r2SCAN, against HSE06's band edges predicts that an interstitial hydrogen atom (H<sub>i</sub>) in ordered Hg<sub>0.5</sub>Cd<sub>0.5</sub>BeTe<sub>2</sub> (No. 82) has a defect's donor level, below the conduction-band bottom of 0.96 eV, a defect's acceptor level, above the valence-band top of 1.03 eV, a defect's deepest level, from the nearer band edge of 0.96 eV and a formation energy of interstitial H⁺ at the valence-band top of 1.01 eV.

r2SCAN gives BaCu<sub>2</sub>ThS<sub>4</sub> (No. 12) a net magnetic moment of 0.00 μB/atom.

r2SCAN predicts that anti-ThCr2Si2-type La<sub>2</sub>BiO<sub>2</sub> has a volume of 23.7 Å³/atom.

r2SCAN predicts that Lu1 N3 O2 P2 (Pnma) has a net magnetic moment of 0.00 μB/atom.

r2SCAN predicts that Na<sub>3</sub>Ga<sub>4</sub>Nb<sub>3</sub>N<sub>10</sub> (No. 156) has a volume of 11.7 Å³/atom.

the study of doping limits (r2SCAN+rVV10, against HSE06's band edges) predicts that CdIn2Se3S (R-3m) has a p-type doping limit above the valence-band top of 0.78 eV and a n-type doping limit below the conduction-band bottom of -0.66 eV.

r2SCAN predicts that ordered Mg<sub>0.2</sub>Zn<sub>0.8</sub>S(10-11) (No. 156) (remark: may be polar) has a surface energy of 0.63 J/m2.

r2SCAN predicts that CoGa<sub>2</sub>Al(113) (No. 63) has a surface energy of 1.30 J/m2.